First-principles data

fcc Cu(111) / Nb-terminated A15 Nb3Al(001) junction, written bottom/top, 15:3 surface unit cells matched, mismatch strain up to 1.7%, each crystal twisted by 16° from the previous one (close-packed rows) by r2SCAN (remark: this method missed its lab check; an idealized interface) => interfacial work of adhesion, Nb3Al overlayer on Cu 3.32 J m⁻²
model SiOCH: methylated a-SiO2, 2.8 Si-CH3 nm⁻², 1.4 OH nm⁻², reaction MeSO3H → O3SMe* + H* (by O-H scission, opening one of the surface's Si-O bonds; MeSO3H = methanesulfonic acid), slab cell with a surface area of 1.45 nm² by r2SCAN+rVV10 (remark: this method missed its lab check on barriers; one patch of a glass that a learned potential made; the slab may have a lower form) => activation barrier from the adsorbed state 1.46 eV, transition-state level, with the zero of energy at the separated reactants 0.49 eV
first transition state in the aqueous cleavage of the Si-O bond of Si(CH3)2-O in the ring Si(CH3)2O(SiH2O)2 (a cluster model of a low-k organosilicate) by OH⁻, 3 further explicit waters, etchant at 1 mol/L, associative path; at this point: Si-O forms by B3LYP-D4/C-PCM => Si(central)–O(leaving) bond length 1.717 angstrom, imaginary frequency magnitude 121 1/cm, forming Si–O bond distance 2.577 angstrom, angle between the forming bond and the leaving-group bond 174 deg
F-terminated m-HfO2(-111) (18.3 F nm⁻²), surface O atom (bonded to 3 Hf; 3.3 Å below the adsorbate-free surface's top heavy atom; one of 2 alike) beside intact adsorbed Hf(NMe2)4, θ = 0.76 nm⁻² by r2SCAN ΔSCF on r2SCAN+rVV10 geometries (remark: its lab check passed, but had no case like this; the surface is metastable, as it has a lower form; a bond of the surface opens) => O 1s XPS binding energy referred to the vacuum level of the surface before adsorption and calibrated to a single measured peak 537.50 eV, O 1s chemical shift referenced to the substrate's own O 1s line -0.34 eV, initial-state O 1s chemical shift referenced to the substrate signal -0.35 eV, core-hole screening contribution to the O 1s BE shift relative to the substrate signal 0.01 eV
wurtzite GaN, substitutional chromium on the gallium site (CrGa), charge +1, spin 1, about C3v symmetry, nucleus: Cr with 4 N at 1.87 to 1.88 Å, part of the defect and with the most spin by r2SCAN on HSE06 geometries (remark: not checked against measurements) => CQ(⁵³Cr) -1.21 MHz
diamond cubic Si (Fd-3m), B on Si's site next to interstitial C, charge +1, C3v symmetry, local vibrational mode: the highest of 2, mainly a stretch of C-B by r2SCAN (remark: the structure may be metastable in r2SCAN) => fraction of the mode's kinetic energy localized on the defect's B atom 0.60, fraction of the mode's kinetic energy localized on the defect's C atom 0.39, displacement angle θ relative to ⟨111⟩ (defect B) 1 deg
Al4Pt13Y6 (Im-3m, cubic), r²SCAN geometry by r2SCAN+SOC => resistivity–mean free path product, constant-λ approximation 35.1 ×10⁻¹⁶ Ω m²
the gas-phase dissociative electron attachment e⁻ + NbCl5(AsH3) → NbCl4(AsH3) + Cl⁻ by r2SCAN-D4//ωB97X-D3(BJ) (remark: not checked against measurements) => thermodynamic threshold energy at 0 K -0.44 eV